Computed values

r2SCAN on r2SCAN+rVV10 geometries run on adsorbate-free Cu(111), N atom (bonded to 2 C and Si) of intact adsorbed SiMe(NMe2)3, coverage 1.14 per nm² (remark: the hole is probably overscreened in this small cell; a charge-transfer final state, so the main line may lie higher) finished: Bader charge on N in the core-hole state, including the charge of the hole = -1.32 e, Bader electron gain ΔN of the adsorbate in response to core ionization (overestimates the transferred charge) = 0.59
r2SCAN on r2SCAN+rVV10 geometries run on AlN(10-10) fully covered with Al-NH2 and N-H groups (one NH2 per top Al, one H per top N), surface N atom (bonded to 2 H, and to W of the adsorbate; 2.7 Å above the adsorbate-free surface's top heavy atom) beside reacted WF6 (split into F5H2NW (with NH2 from the slab, on N) and F (on Al)), coverage 1.08 per nm² (remark: other products may be lower; less sure, as electrons probably drifted into a level that the hole pulls down) finished: Bader charge on N in the core-hole state, including the charge of the hole = -1.24 e
r2SCAN on r2SCAN+rVV10 geometries run on OH-terminated anatase TiO2(001) (4.7 terminal OH nm⁻²), N atom (in C4H12NSi; bonded to 2 C and Si) of the adsorbed product of the step O-H* + SiH2(NEt2)2 → O-SiH2(NEt2)* + HNEt2, coverage 0.78 per nm² (remark: the real surface's full reconstruction is left out; the product may have lower forms) finished: Bader atomic charge q(N) in the electronic ground state = -1.58 e, Bader charge on N in the core-hole state, including the charge of the hole = -1.34 e, Bader electron gain ΔN of the adsorbate in response to core ionization (overestimates the transferred charge) = 0.11
DFT-r2SCAN run on boron nitride (BN) in F-43m, substitutional C impurity at the B site next to a substitutional Mg impurity at the B site (C_B–Mg_B), charge 0, atom: N with 1 C at 1.43 Å, 2 B at 1.55 Å and 1 Mg at 1.84 Å, 1.4 Å from the defect finished: ground-state q_Bader(N) = -1.83 e, shift in the QTAIM atomic charge of N from its value in the defect-free crystal = 0.36 e
r2SCAN on r2SCAN+rVV10 geometries run on chlorinated α-Al2O3(0001), with 5.1 terminal Cl and 5.1 bridging OH per nm², N atom (in C4H12NSi; bonded to 2 C and Si, and to Al of the surface) of the adsorbed product of the step O-H* + SiH2(NEt2)2 → O-SiH2(NEt2)* + HNEt2, coverage 0.73 per nm² (remark: the product may have lower forms) finished: Bader atomic charge q(N) in the electronic ground state = -1.55 e, Bader charge on N in the core-hole state, including the charge of the hole = -1.36 e, Bader electron gain ΔN of the adsorbate in response to core ionization (overestimates the transferred charge) = 0.21
DFT-r2SCAN run on wurtzite gallium nitride in P6_3mc, substitutional F impurity at the N site next to a substitutional Zn impurity at the Ga site (F_N–Zn_Ga), charge +1 finished: N Bader charge averaged over 3 atoms located 2.5 Å from the center of the defect = -1.59 e, Ga Bader charge averaged over 3 atoms located 2.7 Å from the center of the defect = 1.63 e, N Bader charge averaged over 3 atoms located 3.3 Å from the center of the defect = -1.60 e, Ga Bader charge averaged over 2 atoms located 3.8 Å from the center of the defect = 1.62 e, N Bader charge averaged over 2 atoms located 3.8 Å from the center of the defect = -1.61 e, Ga Bader charge averaged over 2 atoms located 4.0 Å from the center of the defect = 1.61 e
DFT-r2SCAN run on β-silicon nitride, substitutional Au impurity at the Si site (Au_Si), charge -3 finished: N Bader charge (one atom, 2.0 Å from the defect center) = -2.04 e, N Bader charge (one atom, 2.1 Å from the defect center) = -2.03 e, N Bader charge (one atom, 2.3 Å from the defect center) = -2.16 e, N Bader charge (one atom, 2.5 Å from the defect center) = -2.18 e, Si Bader charge (one atom, 2.5 Å from the defect center) = 3.04 e, Si Bader charge (one atom, 2.7 Å from the defect center) = 3.08 e
r2SCAN on r2SCAN+rVV10 geometries run on bare β-Ga2O3(010), N atom (bonded to 2 C and Si, and to Ga of the surface) of intact adsorbed SiMe3(NMe2), coverage 0.73 per nm² (remark: the surface is metastable, as it has a lower form) finished: Bader atomic charge q(N) in the electronic ground state = -1.45 e, Bader charge on N in the core-hole state, including the charge of the hole = -1.29 e, Bader electron gain ΔN of the adsorbate in response to core ionization (overestimates the transferred charge) = 0.22